We ran r²SCAN with HSE06 band edges on the point defect Sb_Se in dzharkenite (iron diselenide) and found that its zero-phonon energy for hole capture at a centre of charge -1 is 1.16 eV, its relaxation energy for hole capture in charge state -1 is 0.04 eV, its peak emission energy Eem for hole capture at charge -1 (if radiative) is 1.11 eV and its spectral width of the emission at T = 300 K (h⁺ capture, initial q = -1) is 0.11 eV. When the (001) surface of C20H24N2O14Rb2 (P-1) (ending in H over HO2, from the bulk band edges) is calculated with r²SCAN+rVV10, the E_vac − E_VBM is 6.0 eV.